* half-Heusler ZrRuTe: PET-OMat-S (machine-learned potential) (remark: without LO-TO splitting) top optical phonon 204 cm⁻¹